Calculated properties

| Formula | Space group | Method | Remark | Result |
|---|---|---|---|---|
| tetragonal CuInSnS₄ | I4̄ | TASK | - | effective mass of electrons 0.29 mₑ |
| Ag3SbO4 | P-43n | DFT-r2SCAN | - | density of states within about 0.4 eV of the Fermi energy 0.381 states/eV per atom |
| Heusler MgNi₂In | - | DFT-HSE06 | - | calculated VBM–CBM gap 0.0 eV |
| tetragonal MgNb₂Rh₃ | P4/mmm | HISS | without LO-TO splitting | top zone-centre optical mode 308 cm-1 |
| cubic Hf₃Te | Pm3̄n | DFT-PBEsol | without LO-TO splitting | top zone-centre optical mode 186 cm-1 |
| lonsdaleite Ge | - | optB88-vdW | - | lowest optical-branch frequency at the BZ center (negative for an imaginary mode) 50.24 cm-1 |
| orthorhombic Pb₄GeTe₅ | Immm | PET-OMat-S (machine-learned potential) | - | incompressibility 39 GPa |
| tetragonal NbVMo₂ | P4/mmm | mBEEF | - | density of states within about 0.2 eV of the Fermi energy 0.650 states/eV per atom; average Fermi velocity 6.956 10⁵ m/s |
| hexagonal KErPo₂ | P6₃/mmc | DFT-r2SCAN | - | E_form -1.3 eV/atom |
| monoclinic Ge₃S₅Se | Cm | r2SCAN+D3(BJ) | - | E_form -0.3 eV/atom |
| orthorhombic Mn₃Co | Pmmm | MEAM (force field) | without LO-TO splitting | top zone-centre optical mode 230 cm-1 |
| tetragonal YAg₅As | P4/mmm | HISS | - | calculated VBM–CBM gap 0.0 eV |